First-principles data

1. solid Al(C9H22N3Si)(Me)2 (C9H22N3Si has SMILES [CH2-][Si](C)(C)C1N(C)CN(C)CN1C), molecular crystal, space group P21/c, 4 formula units per primitive cell: r2SCAN+rVV10//rev-vdW-DF2 (remark: the same calculation in rev-vdW-DF2 missed its lab check on differences between like compounds) static sublimation energy without vibrational contributions 117.4 kJ/mol, Δ_subH at 298 K (approximated by static Δ_subE − 2RT) 112.5 kJ/mol
2. bare copper(111), reaction C4H9S* → C4H8 + SH* at a full inhibitor layer of butanethiol (bound by BuSH → C4H9S* + ½ H2; 6.1 per nm²), 1.48 nm² cell: rev-vdW-DF2//r2SCAN+rVV10 (remark: r2SCAN+rVV10 missed its lab check on layers' densities and losses; a higher saddle may lie on the way; its electronic state is in doubt) energy barrier 2.08 eV
3. surface reaction CH₃CH(CH₃)NCCHNC(CH)CH₃_ads → CH₃CH(CH₃)NCCHNC(C)CH₃_ads + H_ads on CoAl(110), Al/Co termination: rev-vdW-DF2 (remark: this method missed its lab check; the program warned about an electronic state) activation energy from the adsorbed reactant 0.73 eV
4. amorphous mixed oxide of indium, gallium and zinc in the atomic proportions 1:3:6, O atom (bonded to 4 Zn at 1.91 to 1.99 Å), defect-free, quenched sample 1: LAK on r2SCAN geometries (remark: such values missed their lab check; a learned potential made the glass) oxygen-17 quadrupolar coupling C_Q 2.72 MHz
5. SiH3(NMe2) adsorbed on Ru(0001), with a full layer of H in fcc hollows, coverage 0.99 per nm², intact: r2SCAN+rVV10 Q_Bader(adsorbate), net 0.30 e, work function shift upon adsorption -1.00 eV
6. reaction Rh(C2H4)2Cp(g) → Rh(s) + 23/4 C(s) + 13/4 CH4(g): optB88-vdW//rev-vdW-DF2 (remark: this method missed its lab check, putting depositions too far uphill) reaction energy from total electronic energies -4.82 eV, reaction Gibbs energy at 200 °C with all gaseous species at partial pressures of 1 bar -6.10 eV, reaction Gibbs energy at 300 °C with all gaseous species at partial pressures of 1 bar -6.34 eV, reaction Gibbs energy at 400 °C with all gaseous species at partial pressures of 1 bar -6.57 eV
7. Ru(chd)(CO)3 adsorbed on Ru/Si-terminated CsCl-type RuSi(110), chd: 1,3-cyclohexadiene: detailed balance with unit sticking on optB88-vdW//rev-vdW-DF2 (remark: the same calculation in rev-vdW-DF2 missed its lab check on binding energies) lg(k_des/s⁻¹) at T = 200 °C 10.1, lg(k_des/s⁻¹) at T = 300 °C 11.4, lg(k_des/s⁻¹) at T = 400 °C 12.3
8. a single Al adatom on bare Si(100), with buckled dimers (p(2×2)): transition-state theory on HSE06//r2SCAN+rVV10 with r2SCAN+rVV10's prefactor (remark: the same calculation in r2SCAN+rVV10 missed its lab check on barriers; may depend on the cell and k-mesh) site-to-site jump frequency per path along the second-easiest direction at 25 °C 140 s⁻¹, site-to-site jump frequency per path along the second-easiest direction at 100 °C 21000 s⁻¹, site-to-site jump frequency per path along the second-easiest direction at 250 °C 6.7e+06 s⁻¹, site-to-site jump frequency per path along the second-easiest direction at 400 °C 1.6e+08 s⁻¹
9. hydroxylated α-cristobalite SiO₂(101) (single silanols, 4.9 OH/nm²), reaction O-H* + TiBr4 → O-TiBr3* + HBr (first ligand exchange), 1.63 nm² cell: RPBE//r2SCAN+rVV10 (remark: r2SCAN+rVV10 missed its lab check on barriers) forward barrier from the adsorbed state 0.85 eV, E(TS) − E(separated reactants) 1.15 eV, transition-state energy relative to the adsorbed products 0.92 eV, overall activation energy (maximum energy increase from any state to any later state, including desorption) 1.15 eV
10. extra O atom at an interstitial site near the SiO₂/Si₃N₄ interface, 0.5 Å into the amorphous Si3N4 from interface 1, bonded to 2 Si at charge +1, bonded to 2 Si at charge -2: DFT-HSE06 (remark: one site in one model; the defect moves or rebonds away from this site; its depth differs with its charge; this method missed its lab check) E(0/-1) − EV, with EV of amorphous Si₃N₄ 1.64 eV, depth of the (0/-1) defect level below the conduction band edge of amorphous Si₃N₄ 2.81 eV, E(0/-1) − EV, with EV of amorphous SiO₂ 4.06 eV, depth of the (0/-1) defect level below the conduction band edge of amorphous SiO₂ 3.42 eV, E(-1/-2) − EV, with EV of amorphous Si₃N₄ 1.84 eV, depth of the (-1/-2) defect level below the conduction band edge of amorphous Si₃N₄ 2.60 eV
11. an O vacancy near the interface of amorphous Al2O3 on amorphous In3GaZn2O8, 2.6 Å into the amorphous In3GaZn2O8 from interface 1, total charge +2, reaction: among the atoms of H in the O vacancy + H on a nearby anion, a step that breaks In-H, Zn-H and O-H and forms In-H and O-H: r2SCAN + transition-state theory with a kT/h prefactor (remark: one path at one site in one model; a more direct path may be much lower; not checked against measurements) decadic logarithm of the forward rate constant in 1/s, corrected for zero-point energy, at 125 °C -7.9, decadic logarithm of the forward rate constant in 1/s, corrected for zero-point energy, at 400 °C 0.9, decadic logarithm of the ZPVE-corrected rate constant of the reverse reaction in s⁻¹ at 125 °C -7.9, decadic logarithm of the ZPVE-corrected rate constant of the reverse reaction in s⁻¹ at 400 °C 0.8
12. α-AlF₃(01-12) at its fivefold-coordinated site, reaction Al* + 3 F* + 2 H(Me2amd)(g) → Al vacancy + AlF(Me2amd)2(g) + 2 HF(g) (Me2amd = N,N'-dimethylacetamidinate) at a top Al atom (originally bonded to 5 F), 1.92 nm² cell: r2SCAN+rVV10 (remark: this method missed its lab check on which materials etch) total reaction energy per atom removed 5.89 eV
13. bare tungsten(110), reaction Hf(NMe2)4 → Hf(NMe2)3* + NMe2* (Hf(NMe2)4 = tetrakis(dimethylamido)hafnium) at a full inhibitor layer of isopropanol (bound by iPrOH → C3H7O* + ½ H2; 4.0 per nm²), 1.48 nm² cell, gas at 10 Pa: transition-state theory on rev-vdW-DF2//r2SCAN+rVV10 (remark: not checked against measurements; from a constrained structure, not a true saddle; with estimated vibrations) decadic logarithm of the rate coefficient in s⁻¹ for reaction out of the adsorbed state at 250 °C -15.3
14. the aqueous equilibrium [Ti(OH)4(H2O)2] + C6H6O3 ⇌ [Ti(C6H5O3)(OH)3(H2O)] + 2 H2O, ligand, in any protonation state: maltolate: PBE0-D3(BJ)/SMD//B3LYP-D4 with 12 explicit outer waters (remark: not checked against measurements, and ωB97M-V/SMD's mean absolute error on binding constants is 1.8 log units) log K value for the reaction at 25 °C 12.6
15. Cl/Ge(100)-(2×1) (1 ML, one Cl per dimer atom), surface Ge atom (bonded to 4 Ge; 3.3 Å below the surface's top heavy atom; one of 8 alike): r2SCAN ΔSCF on r2SCAN+rVV10 geometries (remark: a 3p hole stands in for the 3d one) Ge 3d5/2 core-electron binding energy (CEBE) relative to vacuum after calibration to a single measured line 35.17 eV, Ge 3d5/2 chemical shift referenced to the substrate's own Ge 3d5/2 line -0.07 eV, initial-state term of ΔEB(Ge 3d5/2) relative to the substrate line -0.09 eV, final-state component of the Ge 3d5/2 CLS (referenced to the substrate line) 0.02 eV
16. amorphous HfO2 with 6.7 OH per nm², reaction HfCp(NMe2)3 → HfCp(NMe2)3* (between the inhibitors; HfCp(NMe2)3 = (cyclopentadienyl)tris(dimethylamido)hafnium) at a full inhibitor layer of 1,3-dimethylimidazol-2-ylidene (bound by IMe + H* → C5H9N2*; 0.8 per nm²), 1.19 nm² cell: rev-vdW-DF2//r2SCAN+rVV10 (remark: not checked against measurements; one patch of a glass that a learned potential made; the top may be a constrained point on the way into the layer) transition-state energy referenced to the reactants at infinite separation -0.71 eV, activation energy Ea referenced to the adsorbed state 0.33 eV